Computed values

According to r²SCAN, a Ga atom (bonded to 4 O; 2.54 Å from the defect) at an O vacancy with one H 2.4 Å away (charge -1; as H on metal; the missing O was bonded to 4 Zn; the metals nearest to the vacant site are Zn at 1.6 Å, Zn at 1.6 Å, Zn at 1.8 Å, Zn at 2.3 Å and Zn at 3.2 Å) in amorphous Ga-Zn mixed oxide with a molar Ga-to-Zn ratio of 1:5 (remark: such values missed their lab check; a learned potential made the glass; the structure isn't a minimum in HSE06; it may ionize in a larger cell; metals trap two of the electrons, and in HSE06 such forms are almost never as stable as charge +1) has a ⁷¹Ga quadrupole coupling constant (C_Q) of -14.5 MHz and an asymmetry η_Q of the quadrupole coupling tensor of 0.48. At the HSE06 on r²SCAN geometries level, a Ga atom (bonded to 4 O; 2.82 Å from the defect) at an O vacancy (charge 0; the missing O was bonded to 3 Ga and 1 Zn; nearest metals Ga at 1.4 Å, Ga at 1.8 Å, Zn at 2.6 Å, Ga at 2.8 Å and Ga at 3.5 Å) in amorphous Ga-Zn mixed oxide with a molar Ga-to-Zn ratio of 5:1 (remark: such values missed their lab check; a learned potential made the glass; includes a lasting rearrangement of the glass) shows a ⁷¹Ga quadrupole coupling constant (C_Q) of 24.3 MHz. According to HSE06 on r²SCAN geometries, a Ga atom (bonded to 5 O; 3.76 Å from the defect) at an O vacancy (charge +2; the missing O was bonded to 1 In and 2 Ga; nearest metals Ga at 1.9 Å, Ga at 2.3 Å, In at 2.5 Å, In at 3.0 Å and Ga at 3.2 Å) in amorphous In-Ga-Zn oxide (In:Ga:Zn = 2:3:1) (remark: such values missed their lab check; a learned potential made the glass) has a ⁷¹Ga quadrupole coupling constant (C_Q) of 9.6 MHz. According to HSE06 on r²SCAN geometries, a Ga atom (bonded to 5 O; 3.77 Å from the defect) at an O vacancy with one H 3.7 Å away (charge -1; as H on metal; the missing O was bonded to 4 In; the metals nearest to the vacant site are Ga at 1.7 Å, In at 1.7 Å, In at 1.8 Å, In at 3.2 Å and Zn at 3.6 Å) in amorphous In-Ga-Zn-O (In:Ga:Zn = 4:1:1) (remark: such values missed their lab check; a learned potential made the glass; it may ionize in a larger cell; metals trap two of the electrons, and in HSE06 such forms are almost never as stable as charge +1) has a ⁷¹Ga quadrupole coupling constant (C_Q) of -15.6 MHz. According to HSE06 on r²SCAN geometries, a Ga atom (bonded to 4 O; to 5 O without the defect; 3.21 Å from the defect) at an O vacancy (charge +2; the missing O was bonded to 2 In, 1 Ga and 1 Zn; nearest metals Zn at 2.2 Å, In at 2.3 Å, In at 2.3 Å, Ga at 2.9 Å and Ga at 3.2 Å) in amorphous In-Ga-Zn-O (In:Ga:Zn = 1:3:2) (remark: such values missed their lab check; a learned potential made the glass) has a ⁷¹Ga quadrupole coupling constant (C_Q) of 12.6 MHz. According to LAK on r²SCAN geometries, a Ga atom (bonded to 4 O; 3.88 Å from the defect) at interstitial H (charge -1; as a hydroxyl; nearest metals Ga at 2.5 Å, Ga at 2.6 Å, Ga at 2.9 Å, Ga at 3.2 Å and Ga at 3.2 Å) in glassy Ga₂O₃ (remark: such values missed their lab check; a learned potential made the glass; it may ionize in a larger cell; metals trap two of the electrons) has a ⁷¹Ga quadrupole coupling constant (C_Q) of -18.9 MHz. According to r²SCAN, a Ga atom (bonded to 5 O at 1.86 to 2.08 Å) (the higher in coupling of 2 such) in amorphous In-Ga mixed oxide with a molar In-to-Ga ratio of 1:1 (quenched structure 6, no defects) (remark: such values missed their lab check; a learned potential made the glass) has a ⁷¹Ga quadrupole coupling constant (C_Q) of 24.5 MHz and an asymmetry η_Q of the quadrupole coupling tensor of 0.09. At the r²SCAN level, a Ga atom (bonded to 4 O at 1.81 to 1.84 Å) in amorphous In-Ga oxide (In:Ga = 1:5) (defect-free, quenched sample 3) (remark: such values missed their lab check; a learned potential made the glass) shows a ⁷¹Ga quadrupole coupling constant (C_Q) of 15.5 MHz and an asymmetry η_Q of the quadrupole coupling tensor of 0.88. According to r²SCAN, a Ga atom (bonded to 4 O; 3.67 Å from the defect) at an O vacancy holding one H (charge +1; as H on metal; the missing O was bonded to 4 In; nearest metals In at 2.0 Å, In at 2.3 Å, In at 2.4 Å, In at 2.5 Å and In at 3.3 Å) in amorphous In-Ga oxide (In:Ga = 2:1) (remark: such values missed their lab check; a learned potential made the glass; includes a lasting rearrangement of the glass) has a ⁷¹Ga quadrupole coupling constant (C_Q) of 13.4 MHz and an asymmetry η_Q of the quadrupole coupling tensor of 0.43. At the HSE06 on r²SCAN geometries level, a Ga atom (bonded to 5 O at 1.84 to 2.05 Å) in amorphous In-Ga-Zn-O (In:Ga:Zn = 1:4:1) (quenched structure 6, no defects) (remark: such values missed their lab check; a learned potential made the glass) shows a ⁷¹Ga quadrupole coupling constant (C_Q) of -11.6 MHz. At the HSE06 on r²SCAN geometries level, a Ga atom (bonded to 4 O; to 5 O without the defect; 3.75 Å from the defect) at an O vacancy (charge +2; the missing O was bonded to 1 Ga and 3 Zn; nearest metals Zn at 2.1 Å, Ga at 2.3 Å, Zn at 2.5 Å, Zn at 2.7 Å and Zn at 2.9 Å) in amorphous Ga-Zn mixed oxide with a molar Ga-to-Zn ratio of 1:2 (remark: such values missed their lab check; a learned potential made the glass; includes a lasting rearrangement of the glass) shows a ⁷¹Ga quadrupole coupling constant (C_Q) of -24.7 MHz. At the LAK on r²SCAN geometries level, a Ga atom (bonded to 4 O; 3.98 Å from the defect) at an O vacancy holding one H (charge +1; as H on metal; the missing O was bonded to 1 In, 2 Ga and 1 Zn; nearest metals Ga at 1.9 Å, In at 2.4 Å, Zn at 2.5 Å, Ga at 2.6 Å and Ga at 3.5 Å) in amorphous In-Ga-Zn oxide (In:Ga:Zn = 3:2:1) (remark: such values missed their lab check; a learned potential made the glass) shows a ⁷¹Ga quadrupole coupling constant (C_Q) of 13.2 MHz. According to HSE06 on r²SCAN geometries, a Ga atom (bonded to 4 O; 3.03 Å from the defect) at an O vacancy with one H 4.4 Å away (charge +1; as H on metal; the missing O was bonded to 2 Ga and 1 Zn; the metals nearest to the vacant site are Ga at 1.8 Å, Ga at 2.0 Å, Zn at 2.7 Å, Zn at 2.9 Å and Zn at 3.2 Å) in a-InGaZnO₄ model prepared by cooling at 3 K/ps (remark: such values missed their lab check; a learned potential made the glass) has a ⁷¹Ga quadrupole coupling constant (C_Q) of -20.7 MHz. According to HSE06 on r²SCAN geometries, a Ga atom (neighbours O at 1.85, 1.85 and 1.85 Å; H at 1.62 Å; nearest metal In at 2.98 Å; 1.62 Å from the defect) at an O vacancy holding one H (charge +1; as H on metal; the missing O was bonded to 2 Ga and 1 Zn; nearest metals Ga at 1.7 Å, Zn at 2.1 Å, Ga at 2.4 Å, Zn at 3.5 Å and Zn at 3.6 Å) in amorphous In-Ga-Zn oxide (In:Ga:Zn = 1:1:2) (remark: such values missed their lab check; a learned potential made the glass) has a ⁷¹Ga quadrupole coupling constant (C_Q) of -11.9 MHz and an asymmetry η_Q of the quadrupole coupling tensor of 0.64. At the r²SCAN level, a Ga atom (neighbours O at 1.82, 1.84 and 1.90 Å; H at 1.60 Å; nearest metal Ga at 3.06 Å; 1.6 Å from the defect) at an O vacancy holding one H (charge -1; as H on metal; the missing O was bonded to 2 In and 1 Ga; nearest metals In at 2.0 Å, In at 2.1 Å, Ga at 2.1 Å, Zn at 2.7 Å and Zn at 3.2 Å) in amorphous In-Ga-Zn-O (In:Ga:Zn = 2:1:1) (remark: such values missed their lab check; a learned potential made the glass; it may ionize in a larger cell; metals trap two of the electrons, and in HSE06 such forms are almost never as stable as charge +1) shows a ⁷¹Ga quadrupole coupling constant (C_Q) of -16.0 MHz and an asymmetry η_Q of the quadrupole coupling tensor of 0.82. According to HSE06 on r²SCAN geometries, a Ga atom (bonded to 4 O at 1.79 to 1.89 Å) in amorphous In-Ga mixed oxide with a molar In-to-Ga ratio of 1:2 (quenched structure 8, no defects) (remark: such values missed their lab check; a learned potential made the glass) has a ⁷¹Ga quadrupole coupling constant (C_Q) of -14.9 MHz.